Computed values

compound, symmetry, system, theory, result
trigonal NbCoTe2, P3m1, -, DD-r2SCANH, theoretical largest gap near E_F 0.771 eV; theoretical E_LUMO − E_HOMO 0.771 eV
CuIn5, I4/mcm, "(100) surface, 3.5 Å film", hybrid DFT (HSE06), theoretical E_g 0.00 eV
tetragonal Ag12SnGeS2O16, I-4m2, -, MACE-MPA-0 (machine-learned potential), isotropic aggregate V_S 1.760 km/s; Debye characteristic temperature from elastic data 238.8 K
tetragonal silver aluminum telluride, I-42d, "Rh(Al), 1 out of 8", DFT (r2SCAN), total spin magnetic moment of the cell 2 μ_B; maximum spin magnetic moment on a single atom 1.060 μ_B